Simulation summary

| Compound | Symmetry | Case | Theory | Result |
|---|---|---|---|---|
| rhombohedral InAlAsSb | R3m, rhombohedral | - | PET-MAD-S 1.6 (machine-learned potential) | shear modulus (Hill average) 24.96 GPa; Young's modulus (Hill average) 64.59 GPa; elastic constant C11 91.77 GPa; elastic constant C12 35.77 GPa; elastic constant C13 28.89 GPa; elastic constant C33 99.54 GPa |
| cubic TiPtSi | F-43m, cubic | on the lattice of TiNiSi | GGA-PBEsol | Poisson's ratio (Hill average) 0.386; longitudinal speed of sound in a polycrystal 6.649 km/s; transverse speed of sound in a polycrystal 2.868 km/s; elastic Debye temperature 400.3 K |